{"formula": "thermal Ir ALD on Ir(211) using (MeCp)Ir(CHD) followed by N2H4", "case": "doses: 10 Pa for 2 s then 100 Pa for 10 s, with 5 s purges, chd: 1,3-cyclohexadiene", "xc": "a mean-field microkinetic model on rev-vdW-DF2 (worse than guessing on published processes)", "remark": "this model missed its lab check; every site acts as a step edge in the model; the precursor already loosens a ligand as it lands; the model has no sink for the precursor's carbon, so any that stays limits growth; by-products leave only because the model's crowding weakens their binding; self-limited growth, with solid C favoured; growth that counts as self-limited may still rise with the dose", "net growth per cycle (GPC) of Ir at 200 °C [atoms/nm²]": 1.9, "net growth per cycle (GPC) of Ir at 300 °C [atoms/nm²]": 3.8}